With r2SCAN, we obtain for tetragonal CuGeTe2 (space group I-42d, No. 122) a magnetic moment of 0.00 μB/atom.

Measurements on Co2VAl (Fm-3m) find a saturation moment per atom of 0.46 μB (L2_1). With r2SCAN, we obtain for Co2VAl (space group Fm-3m) a magnetic moment of 0.50 μB/atom.

Calculations on tetragonal CaSr2SbN (space group P4/mmm, No. 123) with r2SCAN yield a magnetic moment of 0.00 μB/atom.

With HSE06, we obtain for orthorhombic copper aluminum disulfide (space group Pna21, No. 33) a magnetic moment of 0.00 μB/atom.